Calculated properties

Sr6TiO8 (Fm-3m), missing Sr atom by r²SCAN with HSE06 band edges => no. of unpaired e⁻ (charge +1) 1, no. of unpaired e⁻ (charge 0) 0.00, no. of unpaired e⁻ (charge -1) 1, no. of unpaired e⁻ (charge -2) 0.00
MgZn3Se4 (I-42m), substitutional Li on the Zn site, site 4d at 0 0.5 0.25 by r²SCAN with HSE06 band edges (remark: further charges may be stable) => no. of unpaired e⁻ (charge 0) 1, no. of unpaired e⁻ (charge -1) 0.00
Al17O21N3 (P1), missing N atom, site 1a at 0.86 0.09 0.84 by r²SCAN with HSE06 band edges (remark: further charges may be stable) => no. of unpaired e⁻ (charge +3) 0.00, no. of unpaired e⁻ (charge +2) 1, no. of unpaired e⁻ (charge +1) 0.00, no. of unpaired e⁻ (charge 0) 1, no. of unpaired e⁻ (charge -1) 0.00
Ca5MgTe6 (C2/m), missing Te atom, site 4i at 0.26 0 0.74 by r²SCAN+rVV10 with HSE06 band edges (remark: further charges may be stable) => no. of unpaired e⁻ (charge +2) 0.00, no. of unpaired e⁻ (charge +1) 1, no. of unpaired e⁻ (charge 0) 0.00
Sc2SeS2 (Immm), substitutional Mg on the Sc site by r²SCAN with HSE06 band edges (remark: further charges may be stable) => no. of unpaired e⁻ (charge 0) 1, no. of unpaired e⁻ (charge -1) 0.00
YPS4 (I4_1/acd), substitutional Mg on the Y site, site 8a at 0 0.25 0.38 by r²SCAN with HSE06 band edges => no. of unpaired e⁻ (charge +1) 0.00, no. of unpaired e⁻ (charge 0) 1, no. of unpaired e⁻ (charge -1) 0.00
Cs3B6H12Se4Br (P6_3mc), substitutional N on the Se site, site 6c at 0.23 0.77 0.6 by r²SCAN with HSE06 band edges => no. of unpaired e⁻ (charge +1) 0.00, no. of unpaired e⁻ (charge 0) 1, no. of unpaired e⁻ (charge -1) 0.00
dolomite-type BaTi(BO3)2 (R-3), missing O atom by r²SCAN with HSE06 band edges (remark: further charges may be stable; The perfect crystal gains by a distortion that a defect or a carrier set off in another calculation, so it is probably unstable at 0 K, and these numbers are for the undistorted form) => no. of unpaired e⁻ (charge +2) 0.00, no. of unpaired e⁻ (charge +1) 1
ZnV2O6 (Pbcn), substitutional Li on the Zn site by r²SCAN with HSE06 band edges => no. of unpaired e⁻ (charge 0) 1, no. of unpaired e⁻ (charge -1) 0.00
Sr6Y2Ga4O15 (C2), Mg on Ga's site, site 4c at 0.19 0.07 0.76 by r²SCAN with HSE06 band edges => no. of unpaired e⁻ (charge +2) 1, no. of unpaired e⁻ (charge +1) 0.00, no. of unpaired e⁻ (charge 0) 1, no. of unpaired e⁻ (charge -1) 0.00
Ca5(BO3)3F (Cm), F vacancy by r²SCAN with HSE06 band edges => no. of unpaired e⁻ (charge +1) 0.00, no. of unpaired e⁻ (charge 0) 1, no. of unpaired e⁻ (charge -1) 0.00
Ca3AlN3 (P21/c), C on N's site, site 4e at 0.26 0.62 0.53 by r²SCAN with HSE06 band edges => no. of unpaired e⁻ (charge +1) 2, no. of unpaired e⁻ (charge 0) 1, no. of unpaired e⁻ (charge -1) 0.00
grossular garnet Ca3Al2Si3O12, substitutional La on the Ca site by r²SCAN with HSE06 band edges (remark: further charges may be stable) => no. of unpaired e⁻ (charge +1) 0.00, no. of unpaired e⁻ (charge 0) 1
BeCN2 (I-42d), interstitial N by r²SCAN with HSE06 band edges => no. of unpaired e⁻ (charge +1) 0.00, no. of unpaired e⁻ (charge 0) 1, no. of unpaired e⁻ (charge -1) 0.00, no. of unpaired e⁻ (charge -2) 1, no. of unpaired e⁻ (charge -3) 0.00
stibioclaudetite (SbAsO3), O self-interstitial by r²SCAN+rVV10 with HSE06 band edges => no. of unpaired e⁻ (charge +2) 0.00, no. of unpaired e⁻ (charge +1) 1, no. of unpaired e⁻ (charge 0) 0.00, no. of unpaired e⁻ (charge -2) 0.00
BiInSe3 (R3m), substitutional Sn on the In site by r²SCAN+rVV10 with HSE06 band edges => no. of unpaired e⁻ (charge +1) 0.00, no. of unpaired e⁻ (charge 0) 1, no. of unpaired e⁻ (charge -1) 0.00